Simulation summary

Formula & Symmetry & Case & Method & Remark & Result & measured \\
\hline
KLaO$_6$SnZr & #82 & biaxial ε$_∥$ = -2%, (110) plane & DFT-PBEsol & - & energy relative to the unstrained cell 12.43 meV/atom; mean in-plane stress, positive in tension -7.370 GPa & - \\
BiC$_3$Ti$_4$ & #166 & - & PET-OMAD-S (machine-learned potential) & - & shear modulus (Hill average) 81.97 GPa; Young's modulus (Hill average) 210.9 GPa; elastic constant C11 326.6 GPa; elastic constant C12 110.9 GPa; elastic constant C13 90.22 GPa; elastic constant C33 258.6 GPa & - \\
Fe$_3$Ge & #221 & uniaxial strain ε = -2% along [001] & DFT-r2SCAN & - & net moment 2.0 μB/atom & unstrained Fe3Ge (cubic L1_2 (ε1), Pm-3m): saturation moment per atom 1.65 μB (0 K) \\
ordered In$_{0.125}$Ga$_{0.375}$Al$_{0.5}$N & #156 & +2.25% [0001] uniaxial strain, lateral dimensions fixed & DFT-PBEsol & - & mean electron mass 0.26 m_e & - \\
Au$_3$CuMn$_2$ & #65 & applied [001]–[100] shear of +3.6% & mTASK & - & calculated band gap 0.0 eV & - \\
RuCo6Ni & P4/mmm & - & AM05 & - & net moment 1.3 μB/atom & - \\
Al$_4$BGaSb$_6$ & #156 & - & DFT-PBEsol & without LO-TO splitting & top optical phonon 551 cm-1 & - \\
ordered Cd$_{0.25}$Zn$_{0.5}$Hg$_{0.25}$Se$_{0.75}$Te$_{0.25}$ & #9 & - & DFT-HSE06 & - & volume 28 Å³/atom & - \\